First-principles data

At the r2SCAN+U level, the (001) surface of Sr2CoF6 [P21/c] (ending in F over Sr2F2, from the bulk band edges) shows an electron affinity of 2.77 eV.
At the HSE06 hybrid DFT level, the (11-20) surface of MgHgSeS [R3m] (ending in MgHgSeS over MgHgSeS, from the bulk band edges) shows an electron affinity of 4.50 eV.